According to DFT-r2SCAN, tetragonal HfZrB2 (P4/mmm) has a DOS within ~0.2 eV of E_F of 0.548 states/eV per atom and a mean Fermi velocity ⟨v_F⟩ of 6.865 10⁵ m/s. According to DFT-r2SCAN, LaNiO6Br (P312) (on the lattice of LaNiO6I) has a magnetization M of 0.22 Bohr magnetons per atom. According to DFT-r2SCAN, tetragonal V5Mo3 (P4/mmm) (uniaxially strained by +1.2% along [001]) has a cell volume per atom of 14.1 Å³/atom. According to r2SCAN+rVV10, orthorhombic Fe2Rh5Si (Pbam) has a magnetization M of 1.23 Bohr magnetons per atom. According to DFT-r2SCAN, tetragonal HfZr2Mg3 (I4/mmm) ((110) plane strained biaxially by -1%) has a calculated band gap of 0.00 eV. At the DFT-r2SCAN level, orthorhombic Zr3NbSi2 (Cmcm) shows a DOS within ~0.4 eV of E_F of 0.449 states/eV per atom. At the PET-OMat-S (machine-learned potential) level, rhombohedral GaB4As3P2 (R3m) shows an E_f of -0.05 eV/atom. At the DFT-PBEsol level, monoclinic BaSbAs (P21/m) (uniaxially strained by -1% along [001]) shows an E_strained − E_unstrained of 0.434 meV per atom and an applied uniaxial stress (σ > 0 for tension) of -0.433 GPa. At the mBEEF level, Fe5Ge (P-3m1) (spins ferromagnetic) shows a DOS within ~0.2 eV of E_F of 0.623 states/eV per atom, a degree of spin polarisation around E_F of -45.38 % and a maximum site-projected spin moment of 2.669 μB. According to TASK, monoclinic Bi2GaSbTe6 (Pm) (using the Bi2InSbTe6 cell parameters) has a calculated band gap of 0.58 eV. At the TPSS level, Hf3W (Immm) (on the lattice of Ta3W) shows a DOS within ~0.2 eV of E_F of 1.068 states/eV per atom and a mean Fermi velocity ⟨v_F⟩ of 4.102 10⁵ m/s. According to DFT-PBEsol, Pb5Ge6C (Pm) (on the lattice of Sn5Ge6C) has a DOS within ~0.4 eV of E_F of 0.422 states/eV per atom. According to DFT-PBEsol, tetragonal Ti3Ru2Al (P4/mmm) has a minimum optical phonon frequency ω_min at the Γ point (imaginary modes negative) of 121.9 cm⁻¹. According to N12, tetragonal Zr4CN (I-4m2) has a cell volume per atom of 16.4 Å³/atom. According to DFT-HSE06, tetragonal TiNbN (P4/nmm) (using the ZrNbN cell parameters) has a DOS within ~0.2 eV of E_F of 0.352 states/eV per atom, a Voigt–Reuss–Hill shear modulus of 71.13 GPa, a polycrystalline Young's modulus (Hill) of 179.6 GPa, an elastic tensor component C11 of 217.4 GPa, an elastic tensor component C12 of 22.38 GPa and an elastic tensor component C13 of 106.4 GPa. At the DFT-r2SCAN level, KRhSe2 (R-3m) shows a hole effective mass m_h* harmonically averaged over directions of 1.242 m0. According to rev-vdW-DF2, a nanosheet of SnGeBi4Se8 (+4% equibiaxial in-plane strain) has an E_strained − E_unstrained of 20.83 meV per atom and a mean in-plane stress (σ_xx + σ_yy)/2 (negative in compression) of 3.790 N/m. According to SevenNet-0 (machine-learned potential), trigonal Nb2CuCS2 (P3m1) has a cell volume per atom of 14.9 Å³/atom. At the MACE-MPA-0+D3(BJ) (machine-learned potential) level, monoclinic In2Ga4Te3S3 (Cm) ([010]–[001] shear strain: +2.25%) shows an E_strained − E_unstrained of 0.290 meV per atom and a shear stress component of 0.154 GPa. At the HSE06+D3(BJ) level, trigonal NbMoSe4 (P-3m1) shows a DOS within ~0.4 eV of E_F of 0.307 states/eV per atom. According to PBEsol+DMFT, monoclinic LiY2RuO6 (C2/m) (external pressure of 5 GPa) has a long-time d-shell moment in the paramagnet (maximum over sites) of 2.299 μB and a largest instantaneous d-electron local moment of 2.621 μB. According to PET-OMat-S (machine-learned potential), orthorhombic La2NiFeSi4 (Amm2) has a Voigt–Reuss–Hill shear modulus of 60.12 GPa, a polycrystalline Young's modulus (Hill) of 148.6 GPa, a ν_VRH of 0.236, a speed of sound (longitudinal, polycrystalline) of 5.487 km s⁻¹, an aggregate shear-wave velocity V_S of 3.227 km s⁻¹ and an elastic Debye temperature θ_D of 405.2 K. At the mBJ level, tetragonal Ga2Te5 (I4/m) shows an effective mass of electrons of 0.24 m0. At the MACE-MPA-0 (machine-learned potential) level, tetragonal BaCdO2 (P4/mmm) shows an elastic tensor component C44 of 36.47 GPa, a ν_VRH of 0.302, a speed of sound (longitudinal, polycrystalline) of 4.340 km s⁻¹, an aggregate shear-wave velocity V_S of 2.310 km s⁻¹ and an elastic Debye temperature θ_D of 293.2 K.